| Formula | System | Functional | Remark | Result |
|---|---|---|---|---|
| clean ruthenium (0001) surface | reaction [C5H14NSi]* + Hf(OiPr)4 → OiPr* + [C5H14NSi]Hf(OiPr)3* (Hf(OiPr)4 = tetraisopropoxohafnium) at a full inhibitor layer of (dimethylamino)trimethylsilane (bound by SiMe3(NMe2) → SiC5H14N* + ½ H2; 1.9 per nm²), 1.57 nm² cell, gas at 10 Pa | transition-state theory on rev-vdW-DF2//r2SCAN+rVV10 | not checked against measurements; an unconfirmed saddle; with estimated vibrations | log10 of the rate constant of the reaction from the adsorbed state in s⁻¹ (250 °C) -4.2 |
| Si(100)-(2×1), with one Cl on each dimer atom | C atom (in C11H13Hf; bonded to H, 2 C and Hf; one of 10 alike) of reacted HfCp2Me2 (split into C11H13ClHf (with Cl from the slab, with no bond to the surface) and CH3 (on Si)), coverage 0.85 per nm² | PBEsol ΔSCF on r2SCAN+rVV10 geometries | not checked against measurements; other products may be lower | core-level C 1s binding-energy shift (relative to C bonded to H, 2 C and Hf in gaseous HfCp2Me2) -0.48 eV |
| the aqueous cleavage of the Si-H bond of SiH(SiH3)2-H (a cluster model of silicon) by HF2⁻ | 4 further explicit waters, etchant at 1 mol/L, associative path | ωB97M-V/C-PCM//B3LYP-D4 | this method missed its lab check | Gibbs energy barrier at 25 °C (largest rise from the reactants or any minimum reached first) 79.9 kJ/mol; log10 of the Eyring rate per bond in s⁻¹ (25 °C, 1 mol/L of etchant) -1.2 |
| short-circuited Pt/BaTiO$_3$/Pt heterostructure (tetragonal P4mm film, all layers (001)-oriented) | 17 cation planes thick, ending in TiO2, at -2% biaxial strain, fcc Pt strained to fit the film, abrupt single-domain model, at the interface that the polarization points toward | r2SCAN+rVV10 | not checked against measurements | distance from the film's outermost cations to the electrode's first plane 2.00 Å; buckling of the electrode's first plane 0.00 Å; Bader charge of the nearer half of the electrode -0.72 e/nm²; mean Bader charge of the film's outermost O -1.16 e; greatest height of the film's O beyond its outermost cations -0.20 Å |
| AlMe3 adsorbed on bare α-Al2O3(1-102) | coverage 0.82 per nm², intact | r2SCAN+rVV10 | - | shortest bond from adsorbate C to surface Al 2.18 Å; shortest bond from adsorbate Al to surface O 1.80 Å; largest change in Al-C bond length on adsorption 0.128 Å |
| gaseous CuMe2 | name: dimethylcopper | PBE0-D3(BJ)//ωB97X-D3(BJ) | not checked against measurements; the double hybrid and the other functionals disagree | vertical electron affinity 1.14 eV; adiabatic electron affinity 2.10 eV; anion vertical detachment energy 2.37 eV |
| amorphous indium gallium zinc oxide with an atomic ratio of In:Ga:Zn = 1:1:2 | Ga atom (bonded to 4 O; 3.74 Å from the defect) at an O vacancy (charge 0; the missing O was bonded to 2 In and 2 Zn; nearest metals Zn at 1.7 Å, In at 2.2 Å, In at 2.6 Å, Zn at 3.0 Å and Ga at 3.1 Å) | DFT-r2SCAN | such values missed their lab check; a learned potential made the glass | quadrupole coupling C_Q of ⁷¹Ga 21.6 MHz; field-gradient asymmetry η 0.69 |
| amorphous In-Zn mixed oxide with a molar In-to-Zn ratio of 1:3 | O atom (bonded to 2 In and 2 Zn; 2.71 Å from the defect) at an O vacancy (charge 0; the missing O was bonded to 2 In and 2 Zn; nearest metals Zn at 1.6 Å, In at 2.0 Å, Zn at 2.2 Å, In at 2.6 Å and Zn at 2.7 Å) | LAK on r2SCAN geometries | such values missed their lab check; a learned potential made the glass; it may ionize in a larger cell | quadrupole coupling C_Q of ¹⁷O 2.88 MHz |
| H_i in the interfacial region of SiO$_2$ on Si(111) | 5.3 Å into the amorphous SiO2 from interface 2, bonded to 1 O at charge +1, bonded to 1 Si at charge -1 | DFT-HSE06 | one site in one model; this method missed its lab check | effective correlation energy U (charge 0) -0.78 eV |
| gas-phase dissociative ionization e⁻ + ZnMe(nPr) → ZnMe + nPr⁺ (rearranged) + 2 e⁻ | - | r2SCAN-D4//ωB97X-D3(BJ) | not checked against measurements | thermochemical threshold energy at 0 K 9.93 eV |
| overall reaction IrH(PF$_3$)$_4$ (g) + AlH(CH$_3$)$_2$ (g) → IrAl (s) + 4PF$_3$ (g) + 2CH$_4$ (g) | - | r2SCAN+rVV10//rev-vdW-DF2 | this method missed its lab check, putting depositions too far uphill | electronic reaction energy -0.95 eV; reaction free energy with each gas at 1 bar (200 °C) -3.60 eV; reaction free energy with each gas at 1 bar (300 °C) -4.14 eV; reaction free energy with each gas at 1 bar (400 °C) -4.65 eV |
| hydrogen abstraction from NH$_3$* by acac*, yielding NH$_2$* and Hacac*, on Rh(111) | Hacac: acetylacetone (enol), acac: acetylacetonate | RPBE//rev-vdW-DF2 | not checked against measurements | reaction energy (each species adsorbed separately) 0.36 eV |